## Si (Fd-3m), in tension along [211], other stresses relaxed
HSE06 on r2SCAN geometries results
remark: the same calculation in r2SCAN missed its lab check; a rough estimate, from a coarse k-mesh
ideal tensile strength (estimated at r2SCAN's peak strain): 23.9 GPa

## gas-phase reaction TiCl3(iPr-amd) → TiCl3 + iPr-amd, iPr-amd: N,N'-diisopropylacetamidinato
ωB97M(2)//PBE0-D3(BJ) results
remark: not checked against measurements
bond dissociation enthalpy at 298 K: 359.7 kJ/mol

## O-covered Ir(111) (3.9 O atoms per nm² on the terrace), etch step *IrO2 + *O → IrO3(g) (the Ir is an adatom, and takes O from the terrace), simulation cell with a 1.02 nm² cross-section parallel to the surface
rev-vdW-DF2//r2SCAN+rVV10 results
remark: not checked against measurements; a higher saddle may lie on the way; the open-shell product is less sure
overall barrier (largest rise from any state to a later one, desorption included): 3.35 eV

## gas-phase dissociative electron attachment e⁻ + MoCp(allyl) → Mo(allyl) + Cp⁻
PBE0-D3(BJ)//ωB97X-D3(BJ) results
remark: not checked against measurements; a ground state's spin is unsure
thermochemical threshold energy at 0 K: 2.37 eV

## α-quartz GeO2, V_Ge center, lowest-energy configuration for each charge state
r²SCAN results
remark: not checked against measurements
transition level above valence band (0/-2): 2.51 eV

## Cu (Fm-3m), Os on Cu's site at the extrinsic stacking fault on (111)
r²SCAN results
Bader charge of Os (on the site nearest the fault plane): -0.41 e
distance from Os to its nearest atom (on the site nearest the fault plane): 2.552 Å
Bader charge of Os (far from the fault): -0.42 e
distance from Os to its nearest atom (far from the fault): 2.555 Å
relaxation volume (far from the fault): 3.6 Å³

## gaseous tantalum pentafluoride (TaF5), F atom (bonded to Ta; F-Ta 1.88 Å; one of 2 alike), free gas-phase molecule
PBEsol ΔSCF on r2SCAN+rVV10 geometries results
remark: its lab check passed, but lacked some of these elements
core-level F 1s binding energy (from the vacuum level, calibrated to one measured line): 692.55 eV
core-level F 1s binding-energy shift (relative to F bonded to H in gaseous HF): -1.76 eV

## 4H-SiC (P63mc), O on C's site, 4H polytype, charge +1, spin 1/2, on the hexagonal site of C, about Cs symmetry, nucleus: Si with 4 C at 1.87 to 1.89 Å, 2.89 Å from the atom with the most spin, mean of 2 alike
HSE06 results
remark: the isotropic part lacks core polarization
principal ²⁹Si hyperfine value (smallest in size): -36.8 MHz
principal ²⁹Si hyperfine value (middle in size): -37.8 MHz
principal ²⁹Si hyperfine value (largest in size): -43.5 MHz

## reaction 4 RuSi(s) + Si2H6(g) → 2 Ru2Si3(s) + 3 H2(g)
optB88-vdW//rev-vdW-DF2 results
remark: not checked against measurements
electronic reaction energy: -1.76 eV
reaction free energy with each gas at 1 bar (200 °C): -2.69 eV
reaction free energy with each gas at 1 bar (300 °C): -2.86 eV
reaction free energy with each gas at 1 bar (400 °C): -3.04 eV

## InGaZnO4 in the amorphous phase, Zn atom (bonded to 4 O; 3.58 Å from the defect) at an O vacancy (charge +2; the missing O was bonded to 2 In, 1 Ga and 1 Zn; nearest metals Ga at 2.2 Å, Zn at 2.4 Å, In at 2.4 Å, In at 3.0 Å and Zn at 3.4 Å)
HSE06 on r2SCAN geometries results
remark: such values missed their lab check; a learned potential made the glass
quadrupole coupling C_Q of ⁶⁷Zn: -20.1 MHz

## amorphous Al2O3 with 7.2×10¹⁴ OH/cm², bis(tert-butylimido)bis(dimethylamido)molybdenum adsorbed on a full inhibitor layer of ethanol (bound by EtOH + OH* → C2H5O* + H2O; 5.4 per nm²), surface cell area 1.11 nm², p = 10 Pa
transition-state theory on HSE06-D3(BJ)//r2SCAN+rVV10 results
remark: not checked against measurements; crowded by its periodic images; one patch of a glass that a learned potential made; the slab has a lower form; with estimated vibrations
log10 of the equilibrium fractional coverage by the intact molecule, ignoring reactions (250 °C): -8.2

## the reaction CH3C(C)CHC(CH2)CH2* → CH3C(C)CC(CH2)CH2* + H* on Ru(10-15)
RPBE//rev-vdW-DF2 results
remark: not checked against measurements
reaction energy (each species adsorbed separately): 0.15 eV

## amorphous oxide with a metal composition of In:Ga:Zn = 2:1:3, Zn atom (neighbours O at 1.92, 1.94 and 2.00 Å; nearest metal Ga at 2.86 Å; 3.33 Å from the defect) at an O vacancy holding one H (charge 0; as H on metal; the missing O was bonded to 1 In and 3 Zn; nearest metals Zn at 1.9 Å, Zn at 2.2 Å, In at 2.2 Å, Zn at 2.4 Å and Zn at 3.2 Å)
HSE06 on r2SCAN geometries results
remark: a learned potential made the glass; it may ionize in a larger cell; this form is never the stable one in HSE06
net s spin on the atom (in its PAW sphere): 0.021 electrons
net p spin on the atom (in its PAW sphere): 0.030 electrons
net d spin on the atom (in its PAW sphere): 0.017 electrons

## one N atom replacing one O atom in amorphous In-Ga-Zn oxide (In:Ga:Zn atomic ratio 2:1:2), first coordination shell of the O site before defect formation: Zn 1.88 Å, Ga 2.07 Å, In 2.16 Å, In 2.34 Å
HSE06 (relaxed in HSE06) results
remark: a learned potential made the glass; not checked against measurements, and a related check on crystals missed; one site in one model
reaction energy of filling the O vacancy (negative if favourable) (from ½N2, charge 0 when empty and -1 when filled, Fermi level at the conduction band minimum): 0.26 eV
reaction energy of filling the O vacancy (negative if favourable) (from ½N2, charge +2 when empty and -1 when filled, Fermi level at the conduction band minimum): 0.85 eV

## amorphous Ta2O5 with 4.7 OH per nm², reaction C2H3O2* + H2 → AcOH + H* at a full inhibitor layer of acetic acid (bound by AcOH + OH* → C2H3O2* + H2O; 3.9 per nm²), 1.27 nm² cell
r2SCAN+rVV10 results
remark: one patch of a glass that a learned potential made; the reference surface relaxed to a lower form; the slab has a lower form
Bader charge of the reacting Ta atom at the transition state: 2.98 e
Bader charge of the reacting C atom at the transition state: 1.65 e

## Mo(NH3)Cl4(ad) → Mo(NH3)Cl3(ad) + Cl(ad) on β-Mo2N(001) (Mo/N-terminated)
optB88-vdW//rev-vdW-DF2 results
remark: this method puts whole depositions too far uphill
reaction energy (each species adsorbed separately): -0.12 eV